DFT results

HgAl₂Se₂ in R3̄m, on the lattice of HgGa2Se2 by r2SCAN -> calculated min. direct gap 1.811 eV
SBr in Aea2, at 6 GPa by HISS+SOC -> calculated min. direct gap 3.370 eV
Ge₄Se₃S in Cm by PBEsol -> calculated min. direct gap 1.020 eV
LaInSe₂ in Pmn2₁ by HISS -> calculated min. direct gap 1.937 eV, harmonic mean of the directional hole effective masses 0.289 mₑ, Hill-averaged shear modulus G_H 32.59 GPa, Young's modulus (Voigt–Reuss–Hill average) 81.52 GPa, VRH Poisson's ratio 0.251, longitudinal acoustic velocity (polycrystalline average) 3.919 km/s